{"compound": "La3CuGeS7", "space_group": "No. 173", "system": "Cd substitutional on Cu, on 1 of 4 sublattice sites", "method": "r2SCAN meta-GGA", "lattice parameter along the a axis [Å]": 10.43, "lattice constant c [Å]": 5.888, "avg. dopant–NN distance (3 neighbors) [Å]": 2.468, "relative change in volume per atom [%]": 0.755}
{"compound": "Hf4NbMoN6", "space_group": "No. 38", "method": "r2SCAN meta-GGA", "density of electronic states g(E) within roughly 0.4 eV on either side of the Fermi level [states/eV per atom]": 0.302}